Task: estimate the r2SCAN+rVV10 result for N,Cl-codoped polar orthorhombic ZrO2 (Pca2_1) with N on 1.56% and Cl on 1.56% of the anion sites (stress-free Zr32O62NCl cell, monodomain, 1 = long axis, 3 = polarization direction with fluorite as the nonpolar reference) (remark: not checked against measurements).
Answer: piezoelectric constant e33 -1.63 C/m², piezoelectric constant e31 -1.73 C/m², piezoelectric constant e32 -1.93 C/m², piezoelectric constant e15 -0.27 C/m² and piezoelectric constant e24 0.70 C/m²

Q: What does r²SCAN give for polar orthorhombic (Pca21) HfO2 with Gd on 12.5% of the cation sites and compensating vacancies on 3.12% of the O sites ((111) film at 0% biaxial strain, one quasi-random Hf28Gd4O62 cell, single domain, axis 1 the long one and 3 along the polarization as counted from fluorite) (remark: not checked against measurements)?
A: The piezoelectric constant e33 is -0.72 C/m², the piezoelectric constant e31 is -0.71 C/m², the piezoelectric constant e32 is -1.03 C/m², the piezoelectric constant e15 is 0.07 C/m² and the piezoelectric constant e24 is 0.63 C/m².

Q: What does DFT-LDA give for polar orthorhombic HfO2 (space group Pca2_1) with 3.12% of the cations replaced by Y and 3.12% by P (mechanically free, single Hf30YPO64 SQS, monodomain, long axis as 1, polarization as 3, sign of P taken from the fluorite reference) (remark: not checked against measurements)?
A: The piezoelectric constant e33 is -1.29 C/m², the piezoelectric constant e31 is -1.35 C/m², the piezoelectric constant e32 is -1.35 C/m², the piezoelectric constant e15 is -0.12 C/m² and the piezoelectric constant e24 is 0.72 C/m².

Task: estimate the DFT-LDA result for polar orthorhombic (Pca21) Hf0.5Zr0.5O2 with S on 1.56% of the anion sites (mechanically free, single Hf16Zr16O63S SQS, monodomain, long axis as 1, polarization as 3, sign of P taken from the fluorite reference) (remark: not checked against measurements).
Answer: piezoelectric constant e33 -1.65 C/m², piezoelectric constant e31 -1.21 C/m², piezoelectric constant e32 -1.51 C/m², piezoelectric constant e15 -0.18 C/m² and piezoelectric constant e24 0.76 C/m²

Q: What does DFT-LDA give for Tm-doped polar orthorhombic HfO2 (Pca2₁) with Tm on 6.25% of cation sites and charge-compensating vacancies on 1.56% of O sites (mechanically free, single Hf30Tm2O63 SQS, monodomain, long axis as 1, polarization as 3, sign of P taken from the fluorite reference) (remark: not checked against measurements)?
A: The piezoelectric constant e33 is -1.37 C/m², the piezoelectric constant e31 is -1.02 C/m², the piezoelectric constant e32 is -1.29 C/m², the piezoelectric constant e15 is -0.11 C/m² and the piezoelectric constant e24 is 0.69 C/m².

Q: What does r²SCAN give for polar orthorhombic (Pca21) HfO2 with Sc on 6.25% of the cation sites and H on 3.12% of the anion sites (stress-free, one quasi-random Hf30Sc2O62H2 cell, single domain, axis 1 the long one and 3 along the polarization as counted from fluorite) (remark: not checked against measurements)?
A: The piezoelectric constant e33 is -1.14 C/m², the piezoelectric constant e31 is -1.71 C/m², the piezoelectric constant e32 is -1.41 C/m², the piezoelectric constant e15 is -0.28 C/m² and the piezoelectric constant e24 is 0.54 C/m².

Task: estimate the r2SCAN+rVV10 result for polar orthorhombic (Pca21) ZrO2 with Sc on 12.5% of the cation sites and compensating vacancies on 3.12% of the O sites ((001) film at -2% biaxial strain, one quasi-random Zr28Sc4O62 cell, single domain, axis 1 the long one and 3 along the polarization as counted from fluorite) (remark: not checked against measurements; the polar phase is strongly distorted).
Answer: piezoelectric constant e33 2.06 C/m², piezoelectric constant e31 4.15 C/m², piezoelectric constant e32 -2.46 C/m², piezoelectric constant e15 0.52 C/m² and piezoelectric constant e24 1.26 C/m²

Task: estimate the r2SCAN+rVV10 result for Ca and Ti co-doped wurtzite GaN (8.33% and 8.33% of cation sites, respectively) (single-domain (0001) epitaxial film, 0% biaxial strain, alloy modeled by one Ga40Ca4Ti4N48 SQS) (remark: not checked against measurements).
Answer: piezoelectric constant e33 1.14 C/m², piezoelectric constant e31 -0.35 C/m², piezoelectric constant e15 -0.30 C/m² and piezoelectric constant e31,f of a clamped film -0.75 C/m²

Task: estimate the r²SCAN result for w-ZnS:Cd with Cd at 4.17% of cation sites (stress-free, Zn46Cd2S48 SQS supercell, one configuration, monodomain) (remark: not checked against measurements).
Answer: piezoelectric constant e33 0.18 C/m², piezoelectric constant e31 -0.15 C/m², piezoelectric constant e15 -0.11 C/m² and piezoelectric constant e31,f of a clamped film -0.21 C/m²

Task: estimate the r²SCAN result for polar orthorhombic (Pca21) Hf0.5Zr0.5O2 with Sc on 9.38% of the cation sites and P on 9.38% of the cation sites (stress-free, one quasi-random Hf13Zr13Sc3P3O64 cell, single domain, axis 1 the long one and 3 along the polarization as counted from fluorite) (remark: not checked against measurements).
Answer: piezoelectric constant e33 -0.21 C/m², piezoelectric constant e31 -1.12 C/m², piezoelectric constant e32 -1.09 C/m², piezoelectric constant e15 -0.05 C/m² and piezoelectric constant e24 0.78 C/m²

Task: estimate the r2SCAN+rVV10 result for w-ZnS:Mg with Mg at 16.7% of cation sites (stress-free, Zn40Mg8S48 SQS supercell, one configuration, monodomain) (remark: not checked against measurements).
Answer: piezoelectric constant e33 0.29 C/m², piezoelectric constant e31 -0.19 C/m², piezoelectric constant e15 -0.15 C/m² and piezoelectric constant e31,f of a clamped film -0.29 C/m²

Task: estimate the GGA-PBEsol result for Y,Ce-codoped polar orthorhombic (Pca2_1) HfO2 with Y on 6.25% and Ce on 3.12% of the cation sites and compensating vacancies on 1.56% of the O sites (mechanically free, single Hf29Y2CeO63 SQS, monodomain, long axis as 1, polarization as 3, sign of P taken from the fluorite reference) (remark: not checked against measurements).
Answer: piezoelectric constant e33 -1.25 C/m², piezoelectric constant e31 -1.23 C/m², piezoelectric constant e32 -1.35 C/m², piezoelectric constant e15 -0.14 C/m² and piezoelectric constant e24 0.65 C/m²

Q: What does r²SCAN give for Be and Hf co-doped wurtzite GaN (16.7% and 16.7% of cation sites, respectively) (stress-free, Ga32Be8Hf8N48 SQS supercell, one configuration, monodomain) (remark: not checked against measurements)?
A: The piezoelectric constant e33 is 1.80 C/m², the piezoelectric constant e31 is -0.46 C/m², the piezoelectric constant e15 is -0.15 C/m² and the piezoelectric constant e31,f of a clamped film is -1.22 C/m².

Q: What does GGA-PBEsol give for Eu-doped polar orthorhombic Hf0.5Zr0.5O2 (Pca2₁) with Eu on 12.5% of cation sites and charge-compensating vacancies on 3.12% of O sites (mechanically free, single Hf14Zr14Eu4O62 SQS, monodomain, long axis as 1, polarization as 3, sign of P taken from the fluorite reference) (remark: not checked against measurements)?
A: The piezoelectric constant e33 is -0.75 C/m², the piezoelectric constant e31 is -0.03 C/m², the piezoelectric constant e32 is -1.06 C/m², the piezoelectric constant e15 is 0.23 C/m² and the piezoelectric constant e24 is 0.77 C/m².

Q: What does r²SCAN give for Sr-doped, O-deficient Pca2_1 ZrO2 with Sr on 3.12% of cation sites and O vacancies on 1.56% (charge-compensating) plus 3.12% (uncompensated) of the O sites (mechanically free, single Zr31SrO61 SQS, monodomain, long axis as 1, polarization as 3, sign of P taken from the fluorite reference) (remark: not checked against measurements)?
A: The piezoelectric constant e33 is -1.61 C/m², the piezoelectric constant e31 is -1.38 C/m², the piezoelectric constant e32 is -1.71 C/m², the piezoelectric constant e15 is -0.21 C/m² and the piezoelectric constant e24 is 0.66 C/m².

Q: What does HSE give for polar orthorhombic HfO2 (space group Pca2_1) with 3.12% of the cations replaced by Mg and 6.25% by Ta (mechanically free, single Hf29Ta2MgO64 SQS, monodomain, long axis as 1, polarization as 3, sign of P taken from the fluorite reference) (remark: not checked against measurements)?
A: The piezoelectric constant e33 is -1.33 C/m², the piezoelectric constant e31 is -2.08 C/m², the piezoelectric constant e32 is -1.45 C/m², the piezoelectric constant e15 is -0.35 C/m² and the piezoelectric constant e24 is 0.53 C/m².

Q: What does r2SCAN+rVV10 give for Tm-doped polar orthorhombic Hf0.5Zr0.5O2 (Pca2₁) with Tm on 12.5% of cation sites and charge-compensating vacancies on 3.12% of O sites (mechanically free, single Hf14Zr14Tm4O62 SQS, monodomain, long axis as 1, polarization as 3, sign of P taken from the fluorite reference) (remark: not checked against measurements; functionals disagree widely)?
A: The piezoelectric constant e33 is -0.69 C/m².